Simulation summary

interstitial H at the (101) twin boundary in monoclinic HfO2, charge +1, one solute atom per 0.82 nm²; GGA-PBEsol (remark: not checked against measurements; no finite-size charge correction); E_seg,min (bulk interstitial reference in HfO2, negative = bound): -0.12 eV